First-principles data

crystal & symmetry & case & theory & remark & result \\
\hline
rhombohedral SmAgO₂ & R-3m & - & hybrid DFT (HSE06) & without spin-orbit coupling & assured conduction-band density of states effective mass at the HSE06 level 0.63 m_e; min[E_CB2(k) − E_CB1(k)] for k near the CBM (HSE06, up to 5 eV) 2.94 eV \\
monoclinic Ba₂SrUO₆ & P2₁/c & carriers: electrons & hybrid DFT (HSE06) & - & assured conduction-band density of states effective mass at the HSE06 level 10.70 m_e; n-type Fermi surface complexity factor N_v*K* from HSE06 0.1; assured HSE06 conduction-band complexity factor 0.1; minimum same-k energy spacing from the lowest conduction band to the next near the conduction band minimum in HSE06 0.00 eV; min[E_CB2(k) − E_CB1(k)] for k near the CBM (HSE06, up to 5 eV) 0.00 eV \\